DFT results

Within r2SCAN+D4, a sodium dopant on a lithium site (NaLi) in Cd1 F6 Li1 Rb2 (#225) (1/4 substitution) is found to have a density of states within about 0.4 eV of the Fermi energy of 0.520 states/eV per atom. A tungsten dopant on a titanium site (WTi) (4-fold site) in Si2 Ti3 (#127) (1/18 substitution) was studied in DFT-HSE06, where its density of states within about 0.4 eV of the Fermi energy equals 0.489 states/eV per atom. A sulfur dopant on a nitrogen site (SN) (site 1 of 2) in Hf3 N6 Nb1 Sc2 (#12) (1/18 substitution) was studied in MS-B86bl, where its density of states within about 0.4 eV of the Fermi energy equals 0.241 states/eV per atom. Within HSEsol+SOC, HfZr5Ga2O2 (Amm2) is found to have a density of states within about 0.4 eV of the Fermi energy of 0.415 states/eV per atom.